Ga2AlN2P (P3m1) | DFT (r2SCAN) | density of states within about 0.4 eV of the Fermi level 0.051 states/eV per atom
C15 LaNi2 (Fd-3m) | rev-vdW-DF2 | density of states within about 0.4 eV of the Fermi level 0.704 states/eV per atom
cubic Li2AgBi (F-43m) | AM05 | density of states within about 0.4 eV of the Fermi level 0.094 states/eV per atom
ZrN (Immm) | rSCAN | density of states within about 0.4 eV of the Fermi level 0.326 states/eV per atom
monoclinic Mg5In2 (C2/m) | DFT (r2SCAN) | density of states within about 0.4 eV of the Fermi level 0.340 states/eV per atom
monoclinic AgCu3Ni2Sn2 (Pm), neutral vacant Sn site (site 2 of 2), 32-atom simulation cell | DFT-PBEsol | density of states within about 0.4 eV of the Fermi level 0.467 states/eV per atom
tetragonal TeSe (P4/mmm) | DFT-PBEsol | density of states within about 0.4 eV of the Fermi level 0.588 states/eV per atom
Hf4CN3 (Pm-3m) | r2SCAN+rVV10 | density of states within about 0.4 eV of the Fermi level 0.252 states/eV per atom
CaSiGe (R3m), Sb substituting for Ge, 6.25% Sb | DFT-PBEsol | density of states within about 0.4 eV of the Fermi level 0.281 states/eV per atom
tetragonal Ni6TlAlN2 (P4/mmm) | DFT-PBE | density of states within about 0.4 eV of the Fermi level 0.613 states/eV per atom
insizwaite (platinum dibismuthide) | DFT-PBEsol | density of states within about 0.4 eV of the Fermi level 0.363 states/eV per atom
PdNiGe (Pmn21) | DFT (LDA) | density of states within about 0.4 eV of the Fermi level 0.399 states/eV per atom